{"formula": "antipolar orthorhombic (Pbca) HfO2 with In on 6.25% of the cation sites and compensating vacancies on 1.56% of the O sites", "case": "clamped to the polar phase's (001) plane at 0% biaxial strain, in its own lowest orientation, one quasi-random Hf30In2O63 cell", "xc": "r2SCAN+rVV10", "remark": "not checked against measurements", "calculated E_gap (counting any defect levels) [eV]": 4.20}
{"formula": "AbC/BcA-stacked SnSSe over SnS2 (S, Sn and Se planes from the bottom up)", "case": "site order bottom to top, uppercase = anion, coherently strained layers", "xc": "HSE06 on r2SCAN+rVV10 geometries", "remark": "not checked against measurements", "calculated E_gap [eV]": 1.50}
{"formula": "In/F co-substituted rutile TiO2 (1 Ti-site In and 1 O-site F per 16 f.u.)", "case": "minimum-energy configuration among those examined, no residual stress, sp. gr. Cm", "xc": "PBEsol", "remark": "not checked against measurements", "calculated E_gap [eV]": 1.96}
{"formula": "centrosymmetric orthorhombic (Pbcn) HfO2 with La dopants on 6.25% of the metal sites and dopant-compensating vacancies on 1.56% of the O sites", "case": "epitaxially strained to the (001) plane of the polar phase at -2% biaxial strain, in its own lowest-energy orientation, single Hf30La2O63 SQS", "xc": "PBEsol", "remark": "not checked against measurements", "calculated E_gap (counting any defect levels) [eV]": 3.46}
{"formula": "rocksalt-structured AlN with 8.33% of its cation sites taken by Be and 8.33% by Si", "case": "zero pressure, one Al40Be4Si4N48 SQS", "xc": "HSE06 on r2SCAN+rVV10 geometries", "remark": "this method missed its lab check", "calculated E_gap (counting any defect levels) [eV]": 5.24}
{"formula": "HfO2:(Al,Ta) in the polar Pca2₁ phase, on 6.25% and 6.25% of cation sites respectively", "case": "(001) thin film, -2% epitaxial strain, one Hf28Al2Ta2O64 SQS supercell, lowest unconstrained path found for ferroelectric switching of 32 f.u.", "xc": "HSE06 on r2SCAN+rVV10 geometries", "calculated E_gap (at the transition state) [eV]": 5.36}
{"formula": "sphalerite-structure ZnO:(Na,In) with 4.17 at.% Na and 4.17 at.% In relative to all cations", "case": "zero pressure, one Zn44Na2In2O48 SQS", "xc": "HSE06 on r2SCAN+rVV10 geometries", "remark": "this method missed its lab check", "calculated E_gap (counting any defect levels) [eV]": 1.84}
{"formula": "AlN, layered hexagonal, buckling suppressed by constraint, cation-site dopants Ca (4.17%) and Ge (4.17%)", "case": "zero pressure, one Al44Ca2Ge2N48 SQS", "xc": "HSE06 on r2SCAN+rVV10 geometries", "remark": "this method missed its lab check", "calculated E_gap (counting any defect levels) [eV]": 3.90}
{"formula": "AlN, layered hexagonal, buckling suppressed by constraint, cation-site dopants Ca (16.7%) and Ti (16.7%)", "case": "epitaxial constraint: wurtzite-phase (0001), biaxial strain -2%, single quasirandom configuration, Al32Ca8Ti8N48", "xc": "HSE06 on r2SCAN+rVV10 geometries", "remark": "this method missed its lab check", "calculated E_gap (counting any defect levels) [eV]": 1.72}
{"formula": "polar orthorhombic (Pca21) HfO2 with Ti on 12.5% of the cation sites", "case": "(111) film at +2% biaxial strain, one quasi-random Hf28Ti4O64 cell, uniform polarization reversal through the tetragonal structure", "xc": "HSE06 on r2SCAN+rVV10 geometries", "remark": "the tetragonal structure is distorted", "calculated E_gap (at the transition state) [eV]": 4.69}
{"formula": "one-layer AgLaP2S6 sheet adopting the CuInP2S6 structure", "case": "downward dipole, relaxed starting from a polar structure", "xc": "HSE06 on r2SCAN+rVV10 geometries", "remark": "not checked against measurements; another form is lower than the polar one", "calculated E_gap [eV]": 3.38}
{"formula": "antipolar Pbca phase of Hf0.5Zr0.5O2 with Al substituted on 12.5% of the cation sites and 3.12% of the O sites vacant for charge compensation", "case": "epitaxially strained to the (001) plane of the polar phase at +2% biaxial strain, in its own lowest-energy orientation, single Hf14Zr14Al4O62 SQS", "xc": "HSE06 on r2SCAN+rVV10 geometries", "remark": "not checked against measurements", "calculated E_gap (counting any defect levels) [eV]": 5.23}